Simulation summary

Crystal  System  Theory  Remark  Charge-state transition level (2+/+) referenced to the VBM [eV]  Charge-state transition level (2+/+) under the CBM [eV]  Charge-state transition level (+/0) referenced to the VBM [eV]  Donor ionization energy (+/0) [eV]  Acceptor ionization energy (0/-) [eV]  Charge-state transition level (0/-) under the CBM [eV]
m-HfO2  Mo substitutional on Hf  r2SCAN with HSE06 band edges  less sure for a partly filled d or f shell; the host's gap may be too narrow  2.11  3.58  2.66  3.03  3.94  1.74